Ga3Al2NAs4 in R3m / DFT-LDA (remark: doubtful: it includes the strain energy of another functional's geometry) / formation energy -0.30 eV per atom
cubic Sn₅Si₃ in #215 / PET-OMat-S (machine-learned potential) / shear modulus (Hill average) 30.53 GPa / Young's modulus (Hill average) 75.03 GPa / elastic constant C11 75.50 GPa / elastic constant C12 31.41 GPa / elastic constant C44 37.97 GPa / Poisson's ratio (Hill average) 0.229
cubic Ni₃Ga in #221 / GGA-PBEsol / magnetic moment 0.17 μB per atom; vs experiment: Ni3Ga (Pm-3m): saturation moment per atom = 0.122 μB (doped with 1 at.% Fe; printed per Fe atom, magnetization)
orthorhombic ZrO₂ in #29 / r²SCAN (remark: doubtful: it includes the strain energy of another functional's geometry) / formation energy -3.78 eV per atom; vs experiment: ZrO2 (α, monoclinic, P21/c): formation enthalpy = -263.04 kcal/mol (single crystal, 298.15 K)
GaAlN2 in P3m1 / r²SCAN / volume 10.9 Å³ per atom
tetragonal MnFe₂Ni in #123, uniaxial strain ε = -1% along [001] / DFT-LDA (remark: doubtful) / volume 10.0 Å³ per atom
trigonal SiGe in #164 / GGA-PBEsol / volume 21.3 Å³ per atom
ilmenite-type ZnTiO₃ in #148, +2.4% biaxial strain parallel to (112̄0), zero out-of-plane strain / GGA-PBEsol / mean distance to the nearest neighbour 1.912 Å / shortest distance from Ti to its first shell of neighbours 1.874 Å / longest distance from Ti to its first shell of neighbours 2.118 Å
RbAgI2 in P-3m1, at 1 GPa / GGA-PBE / volume 37.0 Å³ per atom
rhombohedral Sc₂GaAlO₆ in #146 / DFT-LDA / computed smallest direct gap 4.730 eV
WVN2 in P4/mmm / r²SCAN (remark: doubtful) / density of states within about 0.2 eV of the Fermi level 0.700 states/eV per atom / mean Fermi velocity 4.592 10⁵ m/s
rhombohedral LiBS₂ in #160 / GGA-PBE / density 2.207 g/cm³ / mean distance to the nearest neighbour 1.976 Å / lattice constant a 3.376 Å / lattice constant c 18.73 Å / mean distance from the S site to its first shell of neighbours 2.033 Å